Crystal; Symmetry; Case; Theory; Remark; Formation enthalpy [eV]; expt.
ordered In0.8Ga0.2As; Cm; neutral point defect Vac(In) (site 1 of 4), 30 atoms per supercell, pure elements as reference; PET-MAD-S 1.6 (machine-learned potential); -; 3.87; -
HgBa2CuO4; P4/mmm; neutral point defect Vac(Ba), 32 atoms per supercell, pure elements as reference; MACE-MPA-0 (machine-learned potential); -; 6.12; -
InAl3P4; P3m1; neutral P interstitial, 32-atom cell, from the pure elements; GGA-PBE; -; 2.93; -
rock salt titanium mononitride; Fm-3m; neutral point defect Vac(Ti), Ti-rich case, periodic cell with 32 atoms; DFT-LDA; doubtful: it includes the strain energy of another functional's geometry; 4.42; -
PtPBr; P3m1; neutral point defect Br(Pt), 27 atoms per supercell, pure elements as reference; rev-vdW-DF2; -; 0.96; -
ordered Ge1.5Si1.5N4; P-6; neutral point defect H(i), 28 atoms per supercell, pure elements as reference; RPBE; doubtful: it includes the strain energy of another functional's geometry; 3.12; -
HfSnS2Se2; P2/m; neutral point defect Vac(S), biaxially strained by +0.5% in the (100) plane, supercell of 24 atoms, pure-element chemical potentials; PET-MAD-S 1.6 (machine-learned potential); doubtful: it includes the strain energy of another functional's geometry; 2.32; -
face-centered cubic magnesium metal; -; neutral point defect Vac(Mg), 27 atoms per supercell, pure elements as reference; r²SCAN+D3(BJ); doubtful: it includes the strain energy of another functional's geometry; 1.16; Mg (hcp, P63/mmc): vacancy formation energy 0.89 eV
HfZrTiN3; P3m1; neutral point defect Vac(Hf), 24 atoms per supercell, pure elements as reference; PET-OMat-S (machine-learned potential); -; 2.84; -
ZrPtSi; Pnma; neutral point defect Si(Pt), 24 atoms per supercell, pure elements as reference; PET-MAD-S 1.6 (machine-learned potential); -; 1.81; -
ordered ZnTe0.25Se0.75; P-43m; neutral point defect Se(Te), 32 atoms per supercell, pure elements as reference; r2SCAN meta-GGA; -; -0.68; -
Ga2AlP2As; P3m1; neutral point defect As(Ga) (next to 3 As and 1 P), 24 atoms per supercell, pure elements as reference; GGA-PBE; doubtful; 2.06; -